{"compound": "rhombohedral Zn₂MgSr", "space_group": "R3m", "method": "HSE06 hybrid DFT", "calculated band gap [eV]": 0.00}